DFT results

Task: estimate the r2SCAN with spin-orbit coupling, by independent particles and with the shift to HSE06's gap result for O2 Sb2 Se3 Sr2 in C2/c, #15 (gap: HSE06, wavelength: 589, thickness: 500) (remark: rough).
Answer: absorption coefficient at 589 nm with spin-orbit coupling 6.19 per μm